DFT results

- beta-Si₃N₄, complex formed by a carbon-on-silicon substitution and a hafnium-on-silicon substitution (C_Si–Hf_Si), charge 0, atom: N with 1 C at 1.35 Å, 1 Si at 1.72 Å and 1 Hf at 2.04 Å, 1.3 Å from the defect: r2SCAN ground-state q_Bader(N) -1.78 e, Bader charge difference Δq of N (defective minus pristine crystal) 0.53 e
- hydroxyl-covered m-HfO₂(1̄11) with terminal OH at 2.3/nm², bridging OH at 2.3/nm² and H₂O at 2.3/nm², N atom (in C12H33HfN4; bonded to H, 2 C and Hf) of reacted Hf(NEtMe)4 (turned into C12H33HfN4 (with H from the slab, on Hf and O)), coverage 0.76 per nm²: r2SCAN on r2SCAN+rVV10 geometries (remark: other products may be lower) Bader atomic charge q(N) in the electronic ground state -1.17 e, Bader charge of N with the core hole (hole charge included) -1.20 e, ΔN_Bader of the adsorbate (core-hole state minus ground state, overestimates charge transfer) 0.10
- GaN(101̄0) fully covered with Ga-NH₂ and N-H groups (one NH₂ per top Ga, one H per top N), surface N atom (bonded to 3 H and Ga; donating an H bond to N, donating an H bond to O; 0.1 Å above the adsorbate-free surface's top heavy atom) beside reacted acetylacetone (enol) (split into C5H7O2 (with no bond to the surface) and H (on N)), coverage 1.01 per nm²: r2SCAN on r2SCAN+rVV10 geometries (remark: other products may be lower) Bader atomic charge q(N) in the electronic ground state -1.36 e, Bader charge of N with the core hole (hole charge included) -1.35 e